Calculations on Fe2CoNi2 [I4mm] with GGA-PBEsol (remark: doubtful) yield a magnetization M of 1.59 μB/atom. With r²SCAN, we obtain for orthorhombic Fe2NaF7 [Cmmm] a magnetization M of 0.00 μB/atom. With GGA-PBEsol, we obtain for hexagonal VPtSi [P6_3/mmc] ((0001)-plane biaxial strain: -1.5%) a magnetization M of 0.13 μB/atom. With HSE06@PBE, we obtain for cubic K2ReBr6 [Fm-3m] (+1% biaxial strain in the (111) plane) (remark: not the ground state) a magnetization M of 0.33 μB/atom. With GGA-PBEsol, we obtain for tetragonal GaPdCo6N2 [P4/mmm] ([110], [001] shear strain component = +4.5%) a magnetization M of 0.66 μB/atom. With GGA-PBEsol, we obtain for MnHg [Pm-3m] (on the lattice of MnZn) a magnetization M of 1.31 μB/atom. Calculations on monoclinic CoTl2SiO4 [Pc] with r²SCAN yield a magnetization M of 0.38 μB/atom. Calculations on CsVO2 [P4/mmm] with SCAN (remark: not the ground state) yield a magnetization M of 0.71 μB/atom. Calculations on hexagonal AgCo3 [P-6m2] with r²SCAN yield a magnetization M of 1.33 μB/atom. Calculations on FeCoB2 [Amm2] (+4.5% shear strain between [001] and [100]) with r²SCAN yield a magnetization M of 0.28 μB/atom. Calculations on tetragonal Ni3Ir3FeGe [P4mm] with r²SCAN (remark: not the ground state) yield a magnetization M of 0.63 μB/atom. With PBE+U, we obtain for tetragonal Mn3YBa2O8 [P4/mmm] a magnetization M of 0.86 μB/atom. Calculations on monoclinic Pt3Pd3FeMn [P2/m] (at the lattice parameters of MnFePd3Ni3) with GGA-PBEsol yield a magnetization M of 1.03 μB/atom. With GGA-PBEsol, we obtain for CaCu5-type Co5La (P = 3 GPa) a magnetization M of 1.11 μB/atom. Measurements on Co5La (P6/mmm) at ambient pressure find a saturation moment per atom of 1.21 μB. With rSCAN, we obtain for Mn6SiSnC2 [P4/mmm] (on the lattice of Mn6GaSnC2) a magnetization M of 1.55 μB/atom. Calculations on tetragonal Ti4Sr3EuO12 [P4/mmm] with PBE+U yield a magnetization M of 0.35 μB/atom.